First-principles data

Calculations on the aqueous cleavage of the Si-O bond of Si(OSiH3)(OH)2-OSiH3 (a cluster model of SiO2) by H3PO4 (6 further explicit waters, etchant at 1 mol/L, associative path) with ωB97M-V/C-PCM//B3LYP-D4 (remark: this method missed its lab check) yield a free energy of the product complex with respect to the isolated reactants at 25 °C of 42.2 kJ mol⁻¹.